When an ordered monolayer of the thiol C11H22S (R-SH → RS* + ½ H2, R = undec-10-enyl) on bare Cu(111) (5.21 molecules per nm², 2 per cell) is calculated with optB88-vdW on rev-vdW-DF2 geometries (remark: not checked against measurements; without the metal adatoms that real thiolates bind), the monolayer formation energy per molecule from the uncoated substrate and the vapor (negative values favorable) is -2.27 eV. We ran BEEF-vdW on rev-vdW-DF2 geometries on an ordered monolayer of the carboxylic acid C13H26O2 (R-COOH → RCOO* + H*, R = dodecyl, H* on a surface anion) on bare α-Al2O3(0001) (3.41 molecules per nm², 2 per cell) (remark: not checked against measurements) and found that its monolayer formation energy per molecule from the uncoated substrate and the vapor (negative values favorable) is -2.99 eV.